First-principles data

ordered Mg0.25Zn0.75Se (space group P-43m), B-for-Se substitution, ordered phase of the alloy, optimal growth conditions for incorporation, chemical potentials of -0.01 eV (B) and -1.7 eV (Se) relative to their elemental references by r2SCAN with HSE06 band edges (remark: not checked against measurements) → energy of formation for net charge +3 with the electron chemical potential at the VBM 1.82 eV, energy of formation for net charge +2 with the electron chemical potential at the VBM 2.70 eV, energy of formation for net charge +1 with the electron chemical potential at the VBM 3.67 eV, energy of formation for net charge -1 with the electron chemical potential at the VBM 5.70 eV, energy of formation for net charge -2 with the electron chemical potential at the VBM 7.79 eV
reaction Ni(tmeda)Cl2* → Ni(tmeda)Cl* + Cl* on Ni/Si-terminated NiSi(111) precovered with 2.6 N(CH3)2 per nm², 1.54 nm² cell, tmeda: tetramethylethylenediamine by rev-vdW-DF2 (remark: this method missed its lab check on clean surfaces' barriers; the barrier may be too high, as the path starts above the reactants' lowest state; it binds differently on the clean surface) → difference in gas-referenced transition-state energy between the covered and clean surfaces (covered − clean) 1.82 eV
fluorinated monoclinic ZrO2(-111), with 18.0 F per nm², reaction Zr(NH2)4* → Zr vacancy + Zr(NH2)4(g) at a top Zr atom (originally bonded to 6 F; already out on the surface, 6.4 Å from its lattice site), in a rebuilt form of the surface, 1.33 nm² cell by HSE06-D3(BJ)//r2SCAN+rVV10 (remark: not checked against measurements; a state may be metastable; includes a rearrangement of the surface; the surface has many rebuilt forms, and lower ones may exist; the surface is metastable, as it has a lower form) → E_des of the etch product 4.72 eV
α-cristobalite SiO2(101) with a single-silanol density of 4.9 nm⁻², band of the bend of OH bonded to Si (mixed with the Si-O stretch of OH bonded to Si; motion of the slab's own bonds; 2 modes per cell) at the reacting site before the step O-H* + HfCl4 → O-HfCl3* + HCl, lateral cell size 1.6 nm² by r2SCAN+rVV10 (remark: such values missed their lab check in r2SCAN+rVV10) → intensity-weighted band center in the harmonic approximation 983 cm-1
a-In-Ga-O (cation ratio In:Ga = 1:5), O atom (bonded to 1 In and 2 Ga; 3.94 Å from the defect) at an O vacancy holding two H (charge +2; as one H on metal and a hydroxyl; the missing O was bonded to 3 Ga; nearest metals Ga at 1.9 Å, Ga at 2.2 Å, Ga at 2.3 Å, In at 3.5 Å and Ga at 3.7 Å) by LAK on r2SCAN geometries (remark: such values missed their lab check; a learned potential made the glass) → C_Q(¹⁷O) 4.28 MHz
hydroxylated monoclinic ZrO2(-111), with 4.5 bridging OH per nm², surface Zr atom (bonded to 6 O, and to F of the adsorbate; 1.6 Å below the adsorbate-free surface's top heavy atom) beside intact adsorbed octafluorocyclobutane, coverage 0.75 per nm² by r2SCAN+rVV10 → minimum Zr–O bond length 1.98 Å, maximum bond distance r_max(Zr–O) 2.32 Å, surface–adsorbate Zr–F bond length 2.64 Å
CH2OH adsorbed on Mo(110) precovered with 1.8 CH2CHCHCH2 per nm², 1.12 nm² cell by rev-vdW-DF2 (remark: this method missed its lab check on clean surfaces; the layer has a lower arrangement that the search missed) → formation energy relative to CH4(g), H2O(g) and H2(g) 0.54 eV, adsorption energy penalty vs. the clean surface (positive = weaker binding) 0.06 eV
amorphous HfO2 with 6.7 F per nm², F atom (bonded to Xe) of intact adsorbed XeF2, coverage 0.84 per nm² by HSE06 ΔSCF on r2SCAN+rVV10 geometries (remark: its lab check passed, but had no case like this; one small patch, and a learned potential made the glass; the surface is metastable, as it has a lower form; at best metastable, as a reacted form is lower; less sure, as electrons probably drifted into a level that the hole pulls down) → F 1s BE (vs. E_vac of the adsorbate-free surface, one-point calibration to experiment) 691.09 eV
gas-phase dissociative ionization e⁻ + Ni(OH)(dmap) → Ni(OH)⁺ + dmap + 2 e⁻, dmap: 1-dimethylamino-2-propoxo by PBE0-D3(BJ)//ωB97X-D3(BJ) (remark: not checked against measurements) → thermochemical threshold Eth(0 K) 12.63 eV
alpha-GaN, Mn–Li defect pair (Mn_{Ga}–Li_{Ga}), charge 0, Cs symmetry, atom: the defect's Li, with 4 N as neighbours by r²SCAN → maximum eigenvalue of the atom's 3×3 on-site Hessian block (all other atoms frozen) 6.54 eV/Å², on-site force constant along the intermediate principal axis (all other atoms fixed) 5.99 eV/Å², smallest eigenvalue of the on-site force-constant matrix with all other atoms held fixed 3.74 eV/Å²
Si3N4/GaN structure with polar interfaces, Si atom (bonded to 3 N at 1.73 to 1.77 Å and 1 Si at 2.38 Å; 1.4 Å from the defect's centre; 5.7 Å into the amorphous Si3N4 from the interface at the N face (000-1) of GaN) at an N vacancy (charge +1; 5.3 Å into the amorphous Si3N4 from the interface at the N face (000-1) of GaN) in a stack by HSE06 (remark: one small model of the interface; includes a wider rearrangement of the stack; atoms move off their sites; a bond of the stack has broken) → Si IAO charge (ground state) 1.08 e
2H-MoS2, W–N defect pair (W_{Mo}–N_{S}), 2H polytype, at the measured lattice, charge -1, atom: Mo with 1 N at 2.03 Å and 5 S at 2.41 to 2.42 Å, 2.0 Å from the defect by r2SCAN ΔSCF (remark: such values missed their lab check, which had only other elements) → EB(Mo 3d) − EB(Mo 3d, perfect crystal) -0.39 eV, initial-state Mo 3d binding-energy shift with respect to the pristine crystal -0.42 eV, final-state contribution to the Mo 3d core-level shift relative to the perfect crystal 0.03 eV